| Compound | Case | Method | Remark | A_iso(²⁵Mg) [MHz] | b(²⁵Mg) = (A∥ − a)/2 [MHz] |
|---|---|---|---|---|---|
| rock-salt magnesium monoxide | Ag substituting for Mg (AgMg), charge +1, spin 1, about Oh symmetry, nucleus: Mg with 6 O at 2.08 to 2.13 Å, 3.01 Å from the atom with the most spin, mean of 12 alike | DD-PBE0 on HSE06 geometries | the isotropic part lacks core polarization | 0.53 | -0.09 |
| low quartz (silicon(IV) oxide) | Na interstitial defect paired with Mg substituting for Si (Na_{i}–Mg_{Si}), charge 0, spin 1/2, about C1 symmetry, nucleus: Mg with 4 O at 1.82 to 1.97 Å, part of the defect, 1.97 Å from the atom with the most spin | r²SCAN on HSE06 geometries | the isotropic part lacks core polarization | 3.46 | 0.13 |